Q: What does HSE12s give for ordered In$_{0.5}$Sc$_{0.5}$N (P-6m2)?
A: The calculated energy band gap is 1.31 eV.